[transition-state theory on rev-vdW-DF2//r2SCAN+rVV10] (111) surface of silicon with every outermost atom terminated by a single hydrogen atom, etch step (*Si)GeCl3 + HCl(g) → *SiH + GeCl4(g) (HCl breaking the last Ge-Si back bond), computational cell spanning 1.15 nm² in the surface plane (remark: r2SCAN+rVV10 missed its lab check on barriers): decadic logarithm of the barrier-crossing frequency per vacant site in s⁻¹ from the gas at 1 Torr and 25 °C = -30.7, decadic logarithm of the barrier-crossing frequency per vacant site in s⁻¹ from the gas at 1 Torr and 250 °C = -16.2, decadic logarithm of the barrier-crossing frequency per vacant site in s⁻¹ from the gas at 1 Torr and 600 °C = -8.4, log10(k/s⁻¹) for barrier crossing from the adsorbed state at 25 °C = -25.3, log10(k/s⁻¹) for barrier crossing from the adsorbed state at 250 °C = -9.5
[transition-state theory on RPBE//r2SCAN+rVV10] low-cristobalite SiO₂(101) with 4.9 single silanol groups per square nanometre, reaction O-Mo(NtBu)2(NMe2)* + NH3 → O-Mo(NtBu)2(NH2)* + HNMe2 (co-reactant's ligand exchange; following O-H* + Mo(NtBu)2(NMe2)2 → O-Mo(NtBu)2(NMe2)* + HNMe2; the grafted Mo is bonded to one O of the surface), cell cross-section 1.63 nm² parallel to the surface (remark: r2SCAN+rVV10 missed its lab check on barriers; a higher saddle may lie on the way; a lower path may exist): log10 of the number of barrier crossings per second per free site from the gas at 1 Torr, 100 °C = -15.7, log10 of the number of barrier crossings per second per free site from the gas at 1 Torr, 200 °C = -12.0, log10 of the number of barrier crossings per second per free site from the gas at 1 Torr, 300 °C = -9.6, log10 of the number of barrier crossings per second per free site from the gas at 1 Torr, 400 °C = -7.8, log10(k/s⁻¹) from the adsorbed state at 100 °C = -8.5, log10(k/s⁻¹) from the adsorbed state at 200 °C = -4.2
[transition-state theory on ωB97M-V//r2SCAN+rVV10 with a CCSD(T) cluster correction] Ge(100)-(2×1):OH,H with one OH and one H per dimer and the OH groups aligned along one side of the row, reaction O-H* + BCl3 → O-BCl2* + HCl (first ligand exchange), cell cross-section 1.28 nm² parallel to the surface (remark: r2SCAN+rVV10 missed its lab check on barriers): log10 of the number of barrier crossings per second per free site from the gas at 1 Torr, 400 °C = 4.0, log10(k/s⁻¹) from the adsorbed state at 100 °C = -0.7, log10(k/s⁻¹) from the adsorbed state at 200 °C = 2.3, log10(k/s⁻¹) from the adsorbed state at 300 °C = 4.3, log10(k/s⁻¹) from the adsorbed state at 400 °C = 5.7
[transition-state theory on HSE06-D3(BJ)//r2SCAN+rVV10] otherwise hydrogen-covered silicon (001)-(2×1) surface, reaction SiCl4(g) → SiCl3* + Cl* (dissociative adsorption) at neighbouring atoms of two dimers in one row (bare Ge and bare Ge), cell cross-section 2.36 nm² parallel to the surface (remark: r2SCAN+rVV10 missed its lab check on barriers; a barrierless path may exist): log10 of the number of barrier crossings per second per free site from the gas at 1 Torr, 400 °C = 2.2, log10 of the number of barrier crossings per second per free site from the gas at 1 Torr, 600 °C = 2.1, log10 of the number of barrier crossings per second per free site from the gas at 1 Torr, 800 °C = 2.2, log10 of the number of barrier crossings per second per free site from the gas at 1 Torr, 1000 °C = 2.2, log10(k/s⁻¹) from the adsorbed state at 400 °C = 9.5, log10(k/s⁻¹) from the adsorbed state at 600 °C = 10.1